Calculated properties

- MoSi2N4/MoSe2 heterobilayer: r²SCAN+rVV10 interlayer binding energy 18.9 meV/Å^2, interface spacing 3.39 Å, interface dipole barrier -0.147 eV